non-crystalline InGaZnO₄ formed by cooling at 270 kelvin per picosecond, In atom (with a share of the trapped electrons; neighbours O at 2.15, 2.22 and 2.33 Å; nearest metal Zn at 3.01 Å; 2.03 Å from the defect) at an O vacancy holding one H (charge -1; as H on metal; the missing O was bonded to 2 In and 1 Ga; nearest metals Zn at 1.7 Å, In at 2.0 Å, In at 2.5 Å, Zn at 3.0 Å and Ga at 3.5 Å)
functional: r²SCAN ΔSCF
remark: not checked against measurements; a learned potential made the glass; it may ionize in a larger cell; metals trap two of the electrons, and in HSE06 such forms are almost never as stable as charge +1; without the cell's charged background, about 0.2 eV higher per unit of positive charge
XPS chemical shift ΔEb of the In 3d level relative to its mean in the defect-free film: -0.99 eV